compound	symmetry	functional	result
Ti2FeCoIr2Ga2	P-4m2, tetragonal	r²SCAN	net magnetic moment μ 0.00 μ_B/atom
ReTe2 (rhenium ditelluride)	P-1, triclinic	r2SCAN+rVV10	C45 0.1 GPa; C46 0.0 GPa; C56 1.7 GPa